Computed values

With r2SCAN, we obtain for tetragonal InSb4F13 (I-4) a valence-band separation E_v1 − E_v2 of 0.92 eV.
Calculations on monoclinic MnV(PO4)2 (P2_1/m) with r2SCAN+U yield an E_hull of 45 meV/atom and a volumetric mass density of 3.46 g/cm³.
With r2SCAN, we obtain for AgSb (P-1) an interband contribution to ε_2 at 0.5 eV of 20, an interband contribution to ε_2 at 0.75 eV of 22, an interband contribution to ε_2 at 1 eV of 21, an interband contribution to ε_2 at 1.25 eV of 22, an interband contribution to ε_2 at 1.5 eV of 22 and an interband contribution to ε_2 at 2 eV of 23.
Calculations on tetragonal Ba5Ge3 (P4/ncc) with r2SCAN yield an avg. Bader charge (Ba) of 1.09 e and an avg. Bader charge (Ge) of -1.81 e.